First-principles data

Crystal & Space group & Case & Functional & Result & experimental value \\
\hline
In4AlP3Sb2 & Imm2 & - & HSE06 & a-axis length 4.281 angstrom; b-axis lattice constant 4.308 angstrom; cell parameter along the c axis 30.37 angstrom; crystal density 4.879 g/cm^3; average nearest-neighbor distance 2.600 angstrom; shortest bond length from Sb to its first coordination sphere 2.644 angstrom & - \\
Hf$_{2}$N$_{2}$S & P$\bar{3}$m1 & +2.25% strain applied along the [0001] axis & r²SCAN & a-axis length 3.552 angstrom; cell parameter along the c axis 6.544 angstrom; crystal density 9.683 g/cm^3; average nearest-neighbor distance 2.247 angstrom; shortest bond length from S to its first coordination sphere 2.828 angstrom; longest S–X distance (X = first-shell neighbor) 3.159 angstrom & - \\
Ga2S2Te & Cc & +1.5% uniaxial strain along [100] & HSE06 & a-axis length 11.81 angstrom; b-axis lattice constant 7.068 angstrom; cell parameter along the c axis 7.507 angstrom; crystal density 4.129 g/cm^3; longest S–X distance (X = first-shell neighbor) 2.373 angstrom; mean transverse normal strain -0.250 % & - \\
chalcopyrite silver aluminum sulfide & I$\bar{4}$2d & +2% strain applied along the [001] axis & r²SCAN & a-axis length 5.685 angstrom; cell parameter along the c axis 10.55 angstrom; crystal density 3.876 g/cm^3; average nearest-neighbor distance 2.337 angstrom; shortest bond length from S to its first coordination sphere 2.262 angstrom; longest S–X distance (X = first-shell neighbor) 2.564 angstrom & unstrained AgAlS2 (chalcopyrite, I-42d): a = 5.707, c = 10.28 Å (298 K), density 3.94 g/cm³ \\